First-principles data

| Crystal | Symmetry | Case | Functional | Remark | Net spin moment of the cell [μB] | Largest spin moment on one atom [μB] |
|---|---|---|---|---|---|---|
| ordered In0.5Al0.5P0.5Sb0.5 | Pmm2, #25 | neutral Al vacancy (V(Al)), 32-atom host supercell | DFT (LDA) | doubtful: the moment doesn't fit the electron count, so bands are partly filled on this k-mesh | 0.760 | 0.137 |
| ordered Hf0.5Zr0.5O2 | P21/m, #11 | neutral Hf vacancy (V(Hf)), 24-atom host supercell | DFT-PBE | - | 0.000 | 0.000 |
| yttrium tantalate (YTaO4) | I-4m2, #119 | neutral O vacancy (V(O)) (next to 2 Ta), 30-atom host supercell | DFT (LDA) | doubtful | 0.218 | 0.029 |
| aluminum nitride (AlN) | - | C-on-N substitution (C(N)), doped with 4.17% carbon | DFT-PBEsol | - | 1 | 0.175 |
| tetragonal BTO | - | neutral Ba vacancy (V(Ba)), 40-atom host supercell | DFT-PBE | doubtful | 0.105 | 0.007 |
| barium orthostannate (Ba2SnO4) | Pbam, #55 | In-on-Sn substitution (In(Sn)), 1 of 4 replaced | DFT-PBE | doubtful: the moment doesn't fit the electron count, so bands are partly filled on this k-mesh | 0.775 | 0.094 |
| 3R-gallium(II) selenide | - | neutral Ga on the Se site (Ga(Se)) (site 1 of 2), 28-atom supercell at +2% (0001) epitaxial strain | HSE06+D4 | - | 1 | 0.101 |
| wurtzite cadmium telluride | P63mc, #186 | neutral Cd vacancy (V(Cd)), 36-atom host supercell | r²SCAN+D3(BJ) | doubtful | 0.348 | 0.038 |
| ordered In0.625Ga0.375Se0.625S0.375 | P1, #1 | neutral Ga vacancy (V(Ga)) (site 1 of 3), 32-atom host supercell | PBE+D3(BJ) | doubtful: the moment doesn't fit the electron count, so bands are partly filled on this k-mesh | 0.555 | 0.028 |
| KYF2I2 | R3m | S substituting for I (6-fold site), 1 in 8 | PBE+D3(BJ) | doubtful: the moment doesn't fit the electron count, so bands are partly filled on this k-mesh | 0.556 | 0.122 |
| akdalaite (HAl5O8) | - | Zn-on-Al substitution (Zn(Al)) (site 1 of 3), 1 of 10 replaced | DFT-PBE | - | 0.969 | 0.205 |
| tantala (Ta2O5) | Cmmm, #65 | N-on-O substitution (N(O)) (site 2 of 3), doped with 20% nitrogen | DFT-PBEsol | doubtful: the moment doesn't fit the electron count, so bands are partly filled on this k-mesh | 0.676 | 0.353 |
| ordered Ge2.5Si0.5N4 | F-43m, #216 | C-on-N substitution (C(N)) (next to 4 Ge), doped with 3.12% carbon | revPBE+D3(BJ) | - | 0.999 | 0.210 |
| InGa2Al3N6 | P3m1 | Pb substituting for Al (site 1 of 3), 1 in 9 | DFT-PBE | - | 0.922 | 0.141 |
| germanium diiodide (GeI2) | - | neutral I on the Ge site (I(Ge)) in a sheet, 36-atom host supercell | DFT-PBE | - | 3 | 0.680 |
| InGa3Al2P6 | P1, #1 | neutral P interstitial (P(i)), 24-atom host supercell | PBE0 | doubtful | 0.500 | 0.106 |